First-principles data

monoclinic CaGa$_2$C$_2$ (space group P2/m) by PBE -> lattice parameter a 4.219 angstrom, lattice parameter b 3.299 angstrom, unit cell dimension c 5.693 angstrom, calculated density 4.421 g/cm³, mean NN distance 2.147 angstrom, conventional-cell β 105.2 degrees
Ta2NbN3 (space group P-6), Bi substituting for Ta (3-fold site), 25% Bi by PBE -> lattice parameter a 5.410 angstrom, unit cell dimension c 2.881 angstrom, doped-site bond distance d$_{avg}$, averaged over the 3 nearest neighbours 2.419 angstrom, change in cell volume per atom 5.425 %